crystal, space group, method, result
trigonal GeTe, P3m1, r2SCAN+rVV10, resistivity times mean free path along worst axis 136 ×10⁻¹⁶ Ω m²
rhombohedral Mg₃Cr₃O₈, R3̄m, r2SCAN+U, resistivity times mean free path along worst axis 221 ×10⁻¹⁶ Ω m²; spin polarisation of current 100 %
monoclinic Sr₂CoPtO₆, P2₁/c, r2SCAN+U, resistivity times mean free path along worst axis 40.3 ×10⁻¹⁶ Ω m²; spin polarisation of current -100 %
tetragonal Mg₂AgAu₅, I4/mmm, r²SCAN, resistivity times mean free path along worst axis 10.7 ×10⁻¹⁶ Ω m²
orthorhombic Ti₅Ni₂Zn₄, Pbam, r²SCAN, resistivity times mean free path along worst axis 73.0 ×10⁻¹⁶ Ω m²; spin polarisation of current -4 %
tetragonal Sc₂AgAl₈, P4/mmm, r²SCAN, resistivity times mean free path along worst axis 25.6 ×10⁻¹⁶ Ω m²
NiRh5Al4, P4/mmm, r²SCAN, resistivity times mean free path along worst axis 33.5 ×10⁻¹⁶ Ω m²; spin polarisation of current 35 %
WPt6Au, P4/mmm, r²SCAN, resistivity times mean free path along worst axis 24.5 ×10⁻¹⁶ Ω m²
tetragonal Mg₉In₂Sn, P4/mmm, r²SCAN, resistivity times mean free path along worst axis 12.2 ×10⁻¹⁶ Ω m²
tetragonal Mo₄Ir₅Zn, P4/mmm, r²SCAN, resistivity times mean free path along worst axis 15.0 ×10⁻¹⁶ Ω m²
orthorhombic Fe₂Si, Pnma, r²SCAN, resistivity times mean free path along worst axis 15.5 ×10⁻¹⁶ Ω m²; spin polarisation of current 49 %
ScMn2Pd8, C2/m, r²SCAN, resistivity times mean free path along worst axis 28.4 ×10⁻¹⁶ Ω m²
Y2HfN3, I4/mmm, r²SCAN, resistivity times mean free path along worst axis 17.8 ×10⁻¹⁶ Ω m²
Fe5Al2, R-3m, r²SCAN, resistivity times mean free path along worst axis 9.27 ×10⁻¹⁶ Ω m²; spin polarisation of current 77 %
tetragonal MnAu₈, I4/mmm, r²SCAN, resistivity times mean free path along worst axis 12.5 ×10⁻¹⁶ Ω m²
monoclinic NiPd₄Pt, P2/m, r²SCAN, resistivity times mean free path along worst axis 9.80 ×10⁻¹⁶ Ω m²; spin polarisation of current 19 %
CaAlAs, Cmcm, r²SCAN, resistivity times mean free path along worst axis 468 ×10⁻¹⁶ Ω m²
SrMg2Ir2B, P4/mmm, r²SCAN, resistivity times mean free path along worst axis 18.3 ×10⁻¹⁶ Ω m²
orthorhombic LaNiSn₂, Cmcm, r²SCAN, resistivity times mean free path along worst axis 24.8 ×10⁻¹⁶ Ω m²
rhombohedral Y₈GaGe₃Se₄, R3̄m, r2SCAN+rVV10, resistivity times mean free path along worst axis 73.8 ×10⁻¹⁶ Ω m²
orthorhombic Cs₂SnAs, Pbcm, r2SCAN+rVV10, resistivity times mean free path along worst axis 584 ×10⁻¹⁶ Ω m²
tetragonal Y₄Mg₃Pt, P4/mmm, r²SCAN, resistivity times mean free path along worst axis 22.5 ×10⁻¹⁶ Ω m²
WAl3, C2/m, r²SCAN, resistivity times mean free path along worst axis 382 ×10⁻¹⁶ Ω m²
Ni2Zn, Pnma, r²SCAN, resistivity times mean free path along worst axis 14.6 ×10⁻¹⁶ Ω m²; spin polarisation of current 40 %